formula; space group; system; theory; strain normal to the (0001) plane [%]
breithauptite (nickel monoantimonide); -; +1% biaxial strain in the (0001) plane; PBEsol; -0.884
Al8C4S3O; R3m; +0.5% biaxial strain in the (0001) plane; PBEsol; -0.236
1T-niobium(IV) selenide; -; -1% biaxial strain in the (0001) plane; PBE+D3(BJ); 0.541
hexagonal MoN2Ti; No. 194; -1% biaxial strain in the (0001) plane; PBEsol; 0.429
HfRhGe; P-62m; +2% biaxial strain in the (0001) plane; r²SCAN; -2.482
Al2NP; R3m; -1.5% biaxial strain in the (0001) plane; PBEsol; 0.773
Ti8C5; R-3m; -0.75% biaxial strain in the (0001) plane; PBE; 0.402
α-Fe2O3; R-3c; +4.5% biaxial strain in the (0001) plane; r²SCAN; -4.086
Mo2Co2NiSi4; P3m1; -1.5% biaxial strain in the (0001) plane; PBEsol; 1.374
hexagonal lanthanum sesquioxide; -; -2% biaxial strain in the (0001) plane; PBEsol; 2.567
trigonal C2Na2Pd; No. 164; +2% biaxial strain in the (0001) plane; PBEsol; -0.166
WSeTe; P-6m2; +3% biaxial strain in the (0001) plane; PBE+D3(BJ); -1.200
trigonal MoSeTe3W; No. 156; -1.2% biaxial strain in the (0001) plane; rev-vdW-DF2; 0.587
CdMnSSe; R3m; +1% biaxial strain in the (0001) plane; PBEsol; -0.958
trigonal Ge2InScTe5; No. 156; -0.5% biaxial strain in the (0001) plane; rVV10; 0.439
W2Mo2SSe7; P3m1; -1.5% biaxial strain in the (0001) plane; PBE+D3(BJ); 0.592